DFT results

| crystal | symmetry | system | observed | method | remark | result |
|---|---|---|---|---|---|---|
| LaRh2SbAs | P4/nmm | - | - | r2SCAN+rVV10 | - | density of states N(E) averaged over approximately EF ± 0.2 eV 0.635 states/eV per atom |
| CaFeGaO4 | Cmcm | - | - | r2SCAN+rVV10 | - | calculated largest gap near EF 2.321 eV; calculated occupied-unoccupied gap 2.321 eV |
| (100) AlTaY surface | P4/nmm | t_film = 8.1 Å | - | HSE12 | - | calculated electronic band gap 0.00 eV |
| CoRh₄ | C2/m | - | - | HSE06 | doubtful | volume 13.4 Å^3/atom |
| (010) Co₂Ga₅La surface | Immm | t_film = 6.8 Å | - | HSE06 | doubtful: it includes the strain energy of another functional's geometry | specific surface energy 1.30 J m-2 |
| TaRu5Si4 | P4/mmm | (101) surface, 5.7 Å film | - | PBEsol | - | electron work function 4.77 eV |
| (110) B₆Ba surface | Pm3̄m | t_film = 6.0 Å | - | r2SCAN | - | ionization potential 4.39 eV |
| (100) OSc₂Sn₂Ti₂ surface | I4/mmm | t_film = 10.3 Å | - | HISS | - | electron work function 3.84 eV |
| Ni₃Sb | Pm3̄n | Bi_Sb, 1 in every 8 substituted | - | r2SCAN-L | - | density of states N(E) averaged over approximately EF ± 0.4 eV 1.163 states/eV per atom |
| Ga₂HgPo₄ | I4̄2m | - | - | r2SCAN | - | calculated electronic band gap 0.00 eV |
| YFeF6 | C2/m | sheet, 1 layer | - | r2SCAN+rVV10 | - | net spin moment 0.62 μB per atom |
| NbO | Pm-3m | Si substituting for Nb, 1 in 12 | - | r2SCAN+SOC | - | density of states N(E) averaged over approximately EF ± 0.4 eV 0.323 states/eV per atom |
| PdSi₂Y₃Zn₃ | P31m | neutral V_Y, 27-atom cell, μi = μi(pure element) | - | PBEsol | - | formation energy E_f 3.85 eV |
| NbRh | P2₁/m | - | - | GAM | - | density of states N(E) averaged over approximately EF ± 0.2 eV 0.799 states/eV per atom; average Fermi velocity 4.186 10⁵ m/s |
| Mo₇W₅ | P2/m | neutral Cᵢ, 24-atom supercell | - | SCAN+rVV10 | - | density of states N(E) averaged over approximately EF ± 0.4 eV 0.567 states/eV per atom |
| As₂InP₄Se₁₂Tl | P1 | - | - | PBEsol | - | volume 25.4 Å^3/atom |
| Ag₄Sr₉YZn₂ | Cm | middle dopant pair | - | optPBE-vdW | doubtful: it includes the strain energy of another functional's geometry | pair binding energy (negative = bound) 0.046 eV |
| MnRh₅Se₈ | I4̄m2 | Mo_Rh (4-fold site), 1 in every 10 substituted | - | HSE06 | doubtful | total magnetic moment per cell 6.853 μ_B; maximum local spin moment 4.238 μ_B |
| (110) Pb₄SnTe₅ surface | I4/mmm | t_film = 9.6 Å | - | HSE06 | - | specific surface energy 0.21 J m-2 |
| (001) SeZn surface | P4₂/mnm | t_film = 12.0 Å | SeZn (cubic, F-43m): electron affinity 4.09 eV | r2SCAN | - | electron affinity (EA) 3.62 eV |
| Cu₉Pd₂Rh | P4/mmm | Pt_Pd, 1 in every 8 substituted | - | MACE-MPA-0 (machine-learned potential) | - | ΔE_sub -0.14 eV |
| Ba5Se4Te | Immm | (100) surface, 7.0 Å film | - | r2SCAN+D3(BJ)-ATM | - | ionization potential 3.70 eV |
| (112̄0) CsORb surface | R3m | t_film = 4.1 Å | - | LDA | - | ionization potential 2.35 eV |
| Al₄Ni₃Rh | P4/mmm | Co_Ni (site 1 of 2), 1 in every 12 substituted | - | PBEsol | - | ΔE_sub 0.17 eV |
| Nb₅Ta₂ | C2/m | Mo_Nb (next to 9 Nb and 5 Ta), 1 in every 20 substituted | - | PET-MAD-S 1.6 (machine-learned potential) | - | ΔE_sub -0.23 eV |
| P₃Ti₅ | P6₃/mcm | - | - | r2SCAN+SOC | - | density of states N(E) averaged over approximately EF ± 0.4 eV 0.795 states/eV per atom |
| (001) BBiO₃ surface | P2₁/c | t_film = 7.9 Å | - | sX-LDA | - | calculated minimum direct band gap 4.680 eV |
| RhTeBr | C2/m | sheet, 2 layers | - | TASK | - | electron affinity (EA) 3.99 eV |
| CoCu₆Ni | P3m1 | - | - | SevenNet-l3i5 (machine-learned potential) | - | K0 167 GPa |
| (100) Fe₇Mn surface | I4/mmm | t_film = 7.9 Å | - | r2SCAN | doubtful | specific surface energy 2.38 J m-2 |
| Fe₂Hf₃Ni | P4/mmm | Pt_Ni, 1 in every 4 substituted | - | AM05 | doubtful: the average over energy may be far from the value at the Fermi level itself, and can even change the other way | density of states N(E) averaged over approximately EF ± 0.4 eV 0.824 states/eV per atom |
| Hg₃SeTe₄Zn₂ | C2 | - | - | Stillinger-Weber (force field) | - | shear modulus (VRH average) 18.00 GPa; E_Hill 48.25 GPa; max. Γ phonon freq. (computed cell) 295.2 cm⁻¹; mixing enthalpy with respect to I4̄ Zn₅SeTe₄ and I4̄ Hg₅SeTe₄ 5.555 meV atom⁻¹; isotropic Poisson ratio (VRH) 0.340; longitudinal sound velocity vl (polycrystalline) 3.199 km/s |